crystal  space group  system  functional  remark  result
ScSb5Se3Te6  Cm  sheet, 1 layer  MS1  doubtful  CBM depth below vacuum 4.3 eV
WMg3N3  Cmcm, No. 63  O-on-N substitution (site 1 of 2), 16.7% O  hybrid DFT (HSE06)  -  calculated widest DOS gap near the Fermi level E_F 0.717 eV; calculated energy gap between occupied and unoccupied states 0.000 eV
TiSc2B6  P6/mmm, No. 191  (10-10) facet, 13.9 Å film  TM  doubtful: it includes the strain energy of another functional's geometry  surface energy σ 3.4 J m⁻²
Ru4VSc3  P4/mmm, No. 123  La-on-Sc substitution (14-fold site), 1 in 12  mBEEF  -  electronic DOS in a window of about ±0.4 eV centered on the Fermi energy 0.490 states/eV per atom
PtYP  P-6m2, No. 187  (11-20) facet, 8.2 Å film  DFT (r2SCAN)  -  mean nearest-neighbor separation 2.522 angstrom; distance between the top and bottom atomic planes of the slab 6.221 angstrom; shortest nearest-neighbor distance 2.308 angstrom
PdBaGeSi2  I4mm, No. 107  neutral vacant Pd site, 45-atom cell  r²SCAN-L  -  electronic DOS in a window of about ±0.4 eV centered on the Fermi energy 0.372 states/eV per atom
Ga3CuEu  I4mm, No. 107  (100) facet, 6.3 Å film  DFT (r2SCAN)  not the ground state  net magnetization 1.4 μ_B/atom
NaSeAsS  Cc, No. 9  neutral S-on-Se antisite defect, 32-atom cell, from the pure elements  OFR2  doubtful: it includes the strain energy of another functional's geometry  E_form -0.1 eV
Cd2MgS3  Cm, No. 8  neutral vacant Mg site (site 2 of 2), 36-atom cell, from the pure elements  PET-OMat-S (machine-learned potential)  -  E_form 5.5 eV
Ti2Hf3Ge3  P6_3/mcm, No. 193  neutral vacant Ti site, 32-atom cell  DFT (r2SCAN)  -  electronic DOS in a window of about ±0.4 eV centered on the Fermi energy 0.552 states/eV per atom
Ag8Ta  I4/mmm, No. 139  -  PET-OMAD-S (machine-learned potential)  -  K_0 125 GPa
Ti3NbO8  Pmm2, No. 25  neutral Nb-on-Ti antisite defect (site 1 of 3), 24-atom cell  vdW-DF3-opt2  -  electronic DOS in a window of about ±0.4 eV centered on the Fermi energy 0.546 states/eV per atom
Pt5In  P-62m  -  mTASK  -  electronic DOS in a window of about ±0.4 eV centered on the Fermi energy 0.916 states/eV per atom
BiNO4  Aem2, No. 39  neutral vacant O site (site 1 of 3), 48-atom cell, from the pure elements  DFT (PBEsol)  doubtful: it includes the strain energy of another functional's geometry  E_form 3.6 eV
Ta2Ba3NaO9  P-3m1, No. 164  neutral Na-on-Ba antisite defect (site 1 of 2), 30-atom cell, from the pure elements  PBEsol+SOC  -  E_form 5.2 eV
NiAgO2  C2/m, No. 12  -  DFT (r2SCAN)  -  shortest nearest-neighbor distance 1.846 angstrom
HfZr4Se10  C2/m  -  r²SCAN+D3(BJ)  doubtful  average electron effective mass 0.52 m_0
AlCu2Ag  Pmmn, No. 59  -  HSEsol  -  electronic DOS in a window of about ±0.2 eV centered on the Fermi energy 0.273 states/eV per atom
NpAsS  P4/nmm, No. 129  (100) facet, 5.7 Å film  PBEsol+D3(BJ)  -  net magnetization 1.1 μ_B/atom
PtSbAs  P2_13, No. 198  (001) facet, 6.2 Å film  DFT (r2SCAN)  -  surface energy σ 0.9 J m⁻²
Al4CuMo  P4/mmm, No. 123  (101) facet, 13.5 Å film  vdW-DF3-opt1  doubtful: the cells may differ in a second way, such as a distortion that only some of them made, so their differences needn't come from the stated change  electronic DOS in a window of about ±0.2 eV centered on the Fermi energy 0.530 states/eV per atom
Au4V  Fmmm, No. 69  -  DFT (r2SCAN)  -  a-axis lattice constant 4.067 angstrom; cell length b 4.078 angstrom; unit-cell parameter c 20.48 angstrom
Ag3AsO4  P-43n  Co substituting for As, 1 in 4  DFT (r2SCAN)  -  a-axis lattice constant 6.100 angstrom; average distance from the dopant site to its 4 nearest neighbors 1.816 angstrom; change in average atomic volume -1.935 %
Pd2Pt7NiCo2  I4mm, No. 107  -  hybrid DFT (HSE06)  -  net magnetization 0.7 μ_B/atom
Pt14MnNb  P4/mmm, No. 123  Al-on-Pt substitution (site 1 of 5), 1 in 28  DFT (PBEsol)  -  electronic DOS in a window of about ±0.4 eV centered on the Fermi energy 0.925 states/eV per atom; spin polarisation in the vicinity of the Fermi level 7.12 %; maximum local spin moment 3.814 μB
Ir4Ru5  I4/mmm, No. 139  (100) facet, 12.1 Å film  DFT (LDA)  -  electronic DOS in a window of about ±0.2 eV centered on the Fermi energy 1.156 states/eV per atom
Ba2Pt6BSb  R-3m  -  hybrid DFT (HSE06)  -  electronic DOS in a window of about ±0.4 eV centered on the Fermi energy 0.367 states/eV per atom
Ga2Rh4Mg5  P-1, No. 2  (001) facet, 14.9 Å film  PET-OMat-S (machine-learned potential)  -  surface energy σ 1.5 J m⁻²
tetragonal YSi2  -  Sb-on-Si substitution, 1 in 36  hybrid DFT (HSE06)  -  electronic DOS in a window of about ±0.4 eV centered on the Fermi energy 0.326 states/eV per atom
SnAu5  R32, No. 155  Pd-on-Sn substitution, 1 in 4  DFT (PBEsol)  doubtful  electronic DOS in a window of about ±0.4 eV centered on the Fermi energy 0.361 states/eV per atom
skippenite (Bi2Se2Te)  R-3m, No. 166  P-on-Se substitution, 1 in 14  DFT (LDA)  doubtful  net spin magnetization integrated over the cell 0.000 μB; maximum local spin moment 0.000 μB
AuPd3P8  R-3, No. 148  neutral O interstitial, 24-atom cell, from the pure elements  r²SCAN+D3(BJ)  -  E_form -0.2 eV